As5 Bi1 Sb2 Se4 Te8 (space group Pm)
functional: r2SCAN+D3(BJ)
remark: doubtful: the cells may differ in a second way, such as a distortion that only some of them made, so their differences needn't come from the stated change
mixing enthalpy with respect to R3m Bi₃SbSe₂Te₄ and R3m As₃SbSe₂Te₄: 15.18 meV per atom

BaZrN2, (100) film, about 10 Å thick
functional: sX-LDA
calculated band gap: 1.70 eV

Ga5 In1 Se3 Te3 (space group Cm), two-dimensional structure, 2-layer
functional: HSE06+D3
average distance from each atom to its closest neighbor: 2.519 Å
thickness t measured between outermost atomic centres: 13.06 Å
mean interlayer spacing ⟨d⟩: 7.547 Å

C2 Hf1 Sc3 Sn2 (space group P3m1), neutral antisite Sc on the Hf sublattice, simulation box of 32 atoms
functional: PBEsol
density of electronic states g(E) within roughly 0.4 eV on either side of the Fermi level: 0.343 states/eV per atom

K4 P2 Pd1 S8 (space group P1̄), substitutional N on the S site (site 4 of 4), site fraction 1/16
functional: RS-DDH
calculated maximum gap around the Fermi energy: 2.727 eV
calculated E_LUMO − E_HOMO: 2.727 eV
M_tot per cell: 1 μ_B
largest on-site spin moment: 0.487 μ_B

Ir1 Sc6 Te2 (space group P6̄2m)
functional: PBEsol
density of electronic states g(E) within roughly 0.4 eV on either side of the Fermi level: 1.029 states/eV per atom

As4 Be1 Cd1 Ge2 (space group I4̄), substitutional Sb on the Ge site (site 1 of 2), site fraction 1/10
functional: PBEsol
remark: doubtful: the moment doesn't fit the electron count, so bands are partly filled on this k-mesh
M_tot per cell: 0.564 μ_B
largest on-site spin moment: 0.039 μ_B

Pt2ZnGe2 (space group P-3m1), (11-20) surface, 8.6 Å film
functional: HISS
work function φ: 4.59 eV